*CH3O → *HCHO + *H on C54-TiSi2(111) (Si-terminated)
functional: rev-vdW-DF2
C-H distance in the transition state (breaking bond): 1.79 Å
magnitude of the transition state's imaginary frequency (rigid slab): 473 cm-1
net Bader charge on the adsorbate in the transition state: -1.45 e
zero-point correction to the forward barrier: -0.17 eV

reaction cyclo[CH2CH2CH2CH2CH]* → cyclo[CH2CH2CH2CHCH]* + H* on Si-terminated TiSi(210) (axes b < c < a)
functional: rev-vdW-DF2
C-H distance in the transition state (breaking bond): 1.58 Å
magnitude of the transition state's imaginary frequency (rigid slab): 817 cm-1
net Bader charge on the adsorbate in the transition state: -0.47 e
zero-point correction to the forward barrier: -0.16 eV